Computed values

| Formula | Space group | Theory | Volume [Å³ per atom] |
|---|---|---|---|
| Th-Zr-Bi compound ThZrBi | I4/mmm | r²SCAN+rVV10 | 28.0 |
| YBiH2 | P63/mmc | r2SCAN | 16.9 |
| SnIF | Pmn2<sub>1</sub> | r²SCAN+rVV10 | 26.7 |
| Mn<sub>2</sub>SbBr | R-3m | r²SCAN+rVV10 | 24.0 |